Calculated properties

| formula | system | functional | remark | result |
|---|---|---|---|---|
| a-HfSiO4 | reaction Hf-O + HCl → Hf-Cl + H-O of one molecule with one Hf-O bond, scissile bond 1.99 Å, one site picked for a low-lying TS, Hf reaction center bound to 5 O, departing O bound to 1 Si and 1 Hf at 109° from the scissile bond | PBE0-D3(BJ) on r2SCAN+rVV10 geometries | the same calculation in r2SCAN+rVV10 missed its lab check on reaction energies; a learned potential made the glass; other bonds change too; the search is unsure in glasses with a metal; the attacked bond doesn't fully break | reaction energy (from the free gas and the empty glass, negative if favourable) -0.69 eV |
| amorphous indium gallium zinc oxide (In:Ga:Zn = 2:1:1 in atomic ratio) with interstitial fluorine | fluoride site in the -1 state, F bound to 2 In (2.21, 2.25 Å), E_F at the CB edge, ref. ½F2 | HSE06 (relaxed in HSE06) | a learned potential made the glass; not checked against measurements; one site in one model; includes a lasting rearrangement of the glass | formation energy (charge -1) -2.99 eV |
| a free-standing (011) film of 7 cation layers cut from antipolar orthorhombic (Pbca) HfO2 | indexed on a 10.0 × 5.2 × 5.0 Å cell, bare | r2SCAN+rVV10 | not checked against measurements | surface energy (mean of both faces) 2.18 J/m²; energy relative to the bulk monoclinic (P21/c) phase 726.1 meV per cation; energy of the crystal that it was cut from relative to the bulk monoclinic (P21/c) phase 24.0 meV per cation; magnitude of the difference between its faces' vacuum levels 0.00 eV |
| β-Si3N4(0001) surface with 6.0 NH2 groups and 6.0 NH groups per nm² | etch step (*N)2(*NH)Si(OCH3) + HF(g) + H2O(g) → (*N)2SiF(OCH3)···*NH2 + H2O(g) (HF adding across the Si-N back bond (to *NH), with H2O as the proton's relay), periodic slab with a lateral area of 1.50 nm² | HSE06-D3(BJ)//r2SCAN+rVV10 with a CCSD(T) cluster correction | not checked against measurements | co-adsorption energy of both molecules before reaction (negative if bound) -1.14 eV; reaction energy (from the separated reactants to the separated products) 0.38 eV; reaction energy (from the separated reactants to the adsorbed products, before desorption) -0.08 eV; desorption energy of the gaseous product 0.46 eV |
| superlattice built from repeated rutile TiO2/ZrO2 (001) bilayers | 3 and 1 cation planes in turn, stress-free, space group Imma | DFT (PBEsol) | not checked against measurements | theoretical band gap 2.12 eV |
| gas-phase ion-pair formation e⁻ + AlMe2(OiPr) → AlMe(OiPr)⁺ + CH3⁻ + e⁻ | - | CCSD(T)//ωB97X-D3(BJ) | not checked against measurements | thermochemical threshold energy at 0 K 9.75 eV |
| antiparallel SnSe2/ZrSe2 heterobilayer with AbC AcB stacking (SnSe2 on top) | stacking written from the bottom layer up, anion sites capitalized, lattice mismatch fully accommodated by strain | rev-vdW-DF2 | not checked against measurements | valence band maximum relative to the vacuum above -5.782 eV; conduction band minimum relative to the vacuum above -5.425 eV |
| O-vacancy defect in low-density a-InGaZnO4 (5.24 g cm⁻³) | N = 168 atoms, sample 3, E_F − E_CBM = 0, with respect to ½O2 | HSE06 (relaxed in HSE06) | a learned potential made the glass; not checked against measurements; corrected for the glass's own relaxation | formation energy at the most stable site (charge +2) 2.00 eV |